DFT results

With r²SCAN, we obtain for interstitial N in monoclinic ZrO2 (P21/c) (charge +1, C1 symmetry) an average distance between the defect N atom and 2 neighboring O atoms of 1.479 Å and a total spin magnetic moment of 0 Bohr magnetons.
Calculations on oxygen-site nitrogen in ordered Hf0.5Zr0.5O2 (Pc, no. 7) (orthorhombic (polar), (001) planes occupied alternately by Hf and Zr, defect charge +3, O site with CN = 3, C1 local symmetry) with PBEsol at r²SCAN's lattice (remark: the structure may be metastable in r2SCAN) yield an average distance between the defect N atom and 2 neighboring O atoms of 1.443 Å.
With r²SCAN, we obtain for oxygen-site nitrogen complexed with hafnium-site barium in monoclinic hafnia (charge state +2, 3-fold coordinated O site, C1 symmetry) an average distance between the defect N atom and 2 neighboring O atoms of 1.363 Å and a total spin magnetic moment of 1 Bohr magnetons.
With r²SCAN, we obtain for oxygen-site nitrogen in corundum (aluminum oxide) (C1-symmetric defect with net charge +3) (remark: the structure may be metastable in r2SCAN) an average distance between the defect N atom and 2 neighboring O atoms of 1.496 Å and a total spin magnetic moment of 0 Bohr magnetons.
With r²SCAN, we obtain for interstitial N in InGaZnO4 (P2/m) (Ga and Zn ordered in rows, charge +2, C1 symmetry) (remark: further local modes may be missing) an average distance between the defect N atom and 2 neighboring O atoms of 1.357 Å and a total spin magnetic moment of 1 Bohr magnetons.
With r²SCAN, we obtain for interstitial nitrogen in bixbyite indium(III) oxide (Ia-3, no. 206) (C1-symmetric defect with net charge +2) an average distance between the defect N atom and 2 neighboring O atoms of 1.350 Å and a total spin magnetic moment of 1 Bohr magnetons.